Calculated properties

[DFT (PBEsol)] In4GaAs3Sb2 (space group R3m), at 1.5 GPa: lowest optical phonon at the zone centre (negative if imaginary) = 24.61 cm⁻¹
[MACE-MPA-0 (machine-learned potential)] niobium monotelluride (space group P-6m2, hexagonal): lowest optical phonon at the zone centre (negative if imaginary) = 173.2 cm⁻¹
[DFT (PBEsol)] Mg7S3SeTe3 (space group R3m, rhombohedral): lowest optical phonon at the zone centre (negative if imaginary) = 21.26 cm⁻¹
[DFT (PBEsol)] Sr2OIBr (space group Ima2), +1.5% biaxial strain in the (100) plane, other dimensions held: lowest optical phonon at the zone centre (negative if imaginary) = 31.29 cm⁻¹, mean electronic relative permittivity = 3.728, long-wavelength refractive index (mean over directions) = 1.931